DFT results

ordered InTe0.5Se0.5 (R3m), 2D sheet, 2 layers by PBE+D4 -> reciprocal of the direction-averaged inverse hole effective mass 1.630 m₀
VS2 (P-3m1), 2D sheet, 1 layer by LDA -> DOS within ~0.2 eV of EF 0.792 states/eV per atom
ordered SnAs0.75P0.25 (Pm-3m), sulfur at the phosphorus position, 1 in 4 by PBE -> DOS within ~0.4 eV of EF 0.373 states/eV per atom
TiRu2 (I41/amd), (001) surface, 5.9 Å film by PBEsol -> DOS within ~0.2 eV of EF 1.367 states/eV per atom
SrAg2Ge2 (I4/mmm), neutral silver vacancy defect, 25-atom cell by PBEsol -> DOS within ~0.4 eV of EF 0.363 states/eV per atom
SnPb3Se4, sheet by PBEsol (remark: doubtful) -> ionization potential 4.4 eV
ordered Hf0.5Ti0.5S2 (P-3m1), antimony at the hafnium position, 25% Sb by revTPSS (remark: doubtful: the moment doesn't fit the electron count, so bands are partly filled on this k-mesh) -> cell spin magnetic moment 0.556 μB, largest on-site spin moment 0.091 μB
Al13Os4 (P-1), iron at the aluminum position (site 7 of 7), 1 in 26 by PBE -> DOS within ~0.4 eV of EF 0.345 states/eV per atom, spin polarization around the Fermi energy -10.38 %, cell spin magnetic moment 2.805 μB, largest on-site spin moment 2.359 μB
MnNi2Si (Fm-3m), (110) surface, 6.0 Å film by PBE -> magnetization M 1.1 μ_B/atom
VHf2NbO8 (I-4) by PBEsol -> largest on-site spin moment 1.364 μB
SbVSe4 (P2/m), 2D sheet, 2 layers by LDA (remark: doubtful) -> energy of cleavage 0.3 J/m2
SnSi2Ge3 (I-4m2), (1 0 0) slab, 8.1 Å film, hydrogen-capped by HSE06@PBE -> calculated Eg 1.5 eV
ordered Si0.25Ge0.75O2 (P3m1) by PBE -> volume 21 Å3/atom
wurtzite CdS (P63mc), (10-10) surface, 10.9 Å film by PBE -> surface formation energy 0.3 J/m2
HfNbN2 (P-3m1), neutral niobium vacancy defect, 32-atom cell, from the pure elements by MACE-MPA-0 (machine-learned potential) -> E_f 2.3 eV
WMoSeTe3 (P2_1/m), 2D sheet, 2 layers by r2SCAN+rVV10 -> energy of cleavage 0.4 J/m2